HSE06 run on Zr_Mo–H_ad defect pair in a free-standing trigonal-prismatic (2H) MoS2 monolayer (remark: the same atoms are lower as another defect; such sites, shapes and spins missed their lab check) finished: distance from the Zr atom to its nearest neighbour, S (charge +1) = 2.49 Å, Bader charge of the Zr atom (charge +1) = 1.92 e, distance from the H atom to its nearest neighbour, S (charge +1) = 1.35 Å, height of the H atom above the sheet's outer atomic plane (charge +1) = 1.28 Å, Bader charge of the H atom (charge +1) = 0.10 e, net spin moment (charge 0) = 1 μB
DD-RSH-CAM run on tungstenite (WS2) (No. 194), Zr incorporated on the W sublattice (Zr_W) finished: distance from the Zr atom to its nearest neighbour, S (charge 0) = 2.48 Å, displacement of the Zr atom from the lattice site (charge 0) = 0.01 Å, distance from the Zr atom to its nearest neighbour, S (charge -2) = 2.49 Å, displacement of the Zr atom from the lattice site (charge -2) = 0.00 Å